Computed values

Calculations on Sc3Ge7 (space group Cmmm) with r2SCAN+rVV10 yield an enthalpy of formation of -0.49 eV/atom.
Calculations on orthorhombic LaPt2Al (space group Pnma, no. 62) with DFT (r2SCAN) yield an enthalpy of formation of -1.23 eV/atom.
With r2SCAN+rVV10, we obtain for CsNa5As2 (space group P3m1) an enthalpy of formation of -0.49 eV/atom.
With r2SCAN+U, we obtain for triclinic Li5Mn6O12 (space group P1, no. 1) an enthalpy of formation of -2.12 eV/atom.